First-principles data

With r²SCAN, we obtain for InRhO3 (Pnma) an electrons per atom (filled shells, In 5s) of 0.6, a band centre from the valence band top (filled shells, In 5s) of -6.19 eV, an electrons per atom (filled shells, In 5p) of 0.7, a band centre from the valence band top (filled shells, In 5p) of -5.21 eV, an electrons per atom (filled shells, Rh 4d) of 7.3 and a band centre from the valence band top (filled shells, Rh 4d) of -2.56 eV.
Calculations on Y5ScAs6 (C2/m) with r²SCAN yield a colour CIELAB (L*) of 67, a colour CIELAB (a*) of 0.00, a colour CIELAB (b*) of 1 and a colour CIELAB (C*) of 1.
With r²SCAN+rVV10, we obtain for C4H7N9 (P21/c) a distance to the next valence band of 0.00 eV.
With r²SCAN, we obtain for MgPdPt (Pnma) a mean Bader charge (Mg) of 1.62 e, a mean Bader charge (Pd) of -0.60 e and a mean Bader charge (Pt) of -1.02 e.
Calculations on LiPu$_{2}$Cl$_{8}$ (C2/m) with r²SCAN+rVV10 yield a mean Bader charge (Li) of 0.91 e, a mean Bader charge (Pu) of 2.18 e and a mean Bader charge (Cl) of -0.66 e.
Calculations on K$_{2}$BaHgBi$_{2}$ (Pmc2$_{1}$) with r²SCAN+rVV10 yield a field gradient Vzz (Ba) of 3.96 ×10²¹ V/m², a field gradient's asymmetry (Ba) of 0.07, a quadrupole coupling size (Ba) of 22.6 MHz and a highest NQR line (Ba) of 11.3 MHz.
With r²SCAN, we obtain for TbHg (Pm-3m) a reflectance (450 nm) of 52 %, a reflectance (550 nm) of 49 %, a reflectance (633 nm) of 48 % and a reflectance (650 nm) of 48 %.
Calculations on La$_{5}$CS$_{4}$ (I4/m) with r²SCAN yield a theoretical band gap of 0.00 eV.
Calculations on NdBiO$_{4}$ (P2/c) with r²SCAN yield an electrons per atom (filled shells, O 2p) of 4.9 and a band centre from the valence band top (filled shells, O 2p) of -1.73 eV.
Calculations on La$_{5}$Au$_{3}$ (P6$_{3}$/mcm) with r²SCAN yield a nearest neighbours (La–Au) of 3.08 Å.
Calculations on PdBi$_{2}$ (Fm-3m) with r²SCAN+rVV10 yield an elastic constant (C11) of 136 GPa, an elastic constant (C12) of 62.1 GPa and an elastic constant (C44) of 16.8 GPa.
With r²SCAN, we obtain for Sc$_{2}$Ni$_{3}$Rh$_{3}$ (Pmmm) a mean Bader charge (Sc) of 1.56 e, a mean Bader charge (Ni) of -0.28 e and a mean Bader charge (Rh) of -0.76 e.